{"compound": "CH3N(a) → CH2N(a) + H(a) on the Ru(10-15) facet", "method": "harmonic transition-state theory on RPBE//rev-vdW-DF2", "log10(k_1/s⁻¹), forward step, T = 200 °C": 6.0, "log10(k_1/s⁻¹), forward step, T = 300 °C": 7.2, "log10(k_1/s⁻¹), forward step, T = 400 °C": 8.0, "common logarithm of the rate constant of the back reaction in s⁻¹ per site, at 300 °C and unit coverages": 7.2}
{"compound": "the reaction MoH2(cyclo[CCHCHCHCH])(Cp)* → MoH2(Cp)* + cyclo[CCHCHCHCH]* on Mo(110)", "method": "harmonic transition-state theory on r²SCAN+rVV10//rev-vdW-DF2", "remark": "the same calculation in rev-vdW-DF2 missed its lab check on barriers", "log10(k_1/s⁻¹), forward step, T = 200 °C": 4.5, "log10(k_1/s⁻¹), forward step, T = 300 °C": 6.0, "log10(k_1/s⁻¹), forward step, T = 400 °C": 7.0, "common logarithm of the rate constant of the back reaction in s⁻¹ per site, at 300 °C and unit coverages": 6.2}